Computed values

When Sc3Cu4Si4 (No. 71) is calculated with DFT (r2SCAN), the r2SCAN electron-phonon resistivity at 300 K in the lowest-resistivity direction is 11.78 micro-ohm cm and the phonon-limited resistivity–density product at 300 K is 84.1 μΩ cm g/cm³. When La2CdN (Cmcm) is calculated with G₀W₀@r²SCAN, the G0W0 quasiparticle lifetime of electrons 2 eV above the Fermi level is 7.6 fs, the G0W0 electron inelastic mean free path at 2 eV is 0.8 nm, the G0W0 electron inelastic mean free path at 5 eV is 0.3 nm, the inelastic lifetime τ of 2 eV holes in the G0W0 approximation is 6.1 fs and the hot-hole inelastic mean free path λh at 2 eV from one-shot GW is 2.1 nm. We ran hybrid DFT (HSE06) on chalcopyrite CuAlSe2 (No. 122) and found that its κph at 300 K along the most thermally conductive direction, from the BTE at the HSE06 level is 5.82 W/(m K). We ran MPB, on r²SCAN with the gap of HSE06 on CaSnO3 (R-3) and found that its min. wavelength for anomalous dispersion (negative β2) in a waveguide is 608 nm. We ran anisotropic Eliashberg theory in r²SCAN on Ca2NiPd2 (No. 71) and found that its superconducting transition temperature from anisotropic Eliashberg theory with the r2SCAN functional is 0.0 K. We ran DFT-PBEsol on the (10-10) NiAs-type ScTe surface and found that its surface energy is 0.71 J/m^2. When Ba3Ta4O12 (No. 229) is calculated with hybrid DFT (HSE06) (remark: without scattering by electrons; metallic, and in good metals electrons carry most of the heat; the lattice part leaves out scattering by electrons, so may be too high), the κ_lat (a axis, 300 K, HSE06 BTE) is 11.91 W/(m K), the lattice contribution to the thermal conductivity along b at 300 K (Boltzmann transport, HSE06 hybrid functional) is 11.91 W/(m K), the lattice thermal conductivity along the c axis at 300 K (BTE, HSE06) is 11.91 W/(m K), the isotopically pure mean κL at 300 K (HSE06, BTE) is 11.96 W/(m K) and the κph at 300 K along the most thermally conductive direction, from the BTE at the HSE06 level is 11.91 W/(m K). When Hf2VAl3 (P63/mmc) is calculated with DFT (r2SCAN), the maximum magnetic moment on an individual atom is 2.05 Bohr magnetons, the Js is 0.23 T, the abs((N_↑ − N_↓)/(N_↑ + N_↓)) at EF is 56 % and the energy gain of the FM state over the most stable alternative spin configuration is 158 meV per magnetic atom. We ran r²SCAN+rVV10 on the (21-30) Cs3O surface (No. 193) (remark: perhaps lowered by a distortion) and found that its surface energy is 0.09 J/m^2. When inverse perovskite Yb3SnO is calculated with DFT (r2SCAN), the formation energy per atom is -1.78 eV per atom. We ran hybrid DFT (HSE06) on CaThNb2O8 (No. 5) and found that its calculated minimum direct band gap is 5.50 eV. When CoNiSi (No. 62) is calculated with r²SCAN, from the optical spectrum, the Drude plasma frequency is 2.00 eV. When Na2Ni7O14 (No. 2) is calculated with r²SCANh, the maximum magnetic moment on an individual atom is 0.87 Bohr magnetons, the Js is 0.00 T and the energy gain of the FM state over the most stable alternative spin configuration is -3 meV per magnetic atom. We ran hybrid DFT (HSE06) on Zn3InGaO6 (No. 160) and found that its κph at 300 K along the most thermally conductive direction, from the BTE at the HSE06 level is 28.77 W/(m K). We ran DFT (r2SCAN) on the (11-1) surface of HfZrO4 (P-1) and found that its surface energy is 1.41 J/m^2. We ran r²SCAN+U on Ni6(P3O10)(P2O7)2 (No. 11) and found that its atomic volume is 11.2 Å³/atom. When TmZr2Pb (Cmcm) is calculated with linear response in r²SCAN, the electron-phonon mass enhancement parameter λ at the r2SCAN level is 0.20. We ran r²SCAN+rVV10 on Zr2Ga3 (Fdd2) and found that its D_calc is 7.32 g/cc, its decomposition energy (negative if stable) is -3 meV atom⁻¹, its E_coh is 4.92 eV per atom and its density of states at the Fermi level is 0.46 per eV per atom. When Ag2ZnSiSe3S (No. 8) is calculated with derived from AMSET without the carriers' screening of phonons (r²SCAN's bands fitted to HSE06's, with spin-orbit coupling), and from the phonons' Boltzmann equation (r²SCAN), the n-type zT_max at 900 K with κ_lat extrapolated from 300 K is 0.979. When CsCl-type ZrZn is calculated with r²SCAN, for the best-conducting or the mean polarisation (remark: above a zero of ε1 at 0.22 eV that is too damped to count), the lowest plasmon energy for the electric field along the most conductive direction or averaged over directions is 15.27 eV. We ran r²SCAN+rVV10 on Bi3TaO7 (No. 2) and found that its formation energy per atom is -1.90 eV per atom. When Cu2NiO4 (No. 15) is calculated with Boltzmann equation in r²SCAN+U, the proportion of κ_lat due to intermode phonon tunnelling at 300 K (Boltzmann transport, r²SCAN+U) is 6.00 % and the mean phonon Γ/ω (r2SCAN+U, 300 K) is 2.2 %. When the (100) Al2VO5 surface (No. 63) is calculated with DFT (r2SCAN), the surface energy is 1.25 J/m^2. When Al2Si2O7 (C2/c) is calculated with HSE06, of the electrons alone, at long wavelengths, the refractive index anisotropy (Δn) is 0.016 and the refractive index is 1.629. In experiments on Al2Si2O7 (high-pressure phase), the refractive index is 1.757 (at 589 nm, mean index, synthesised above about 100 kbar, possible OH content).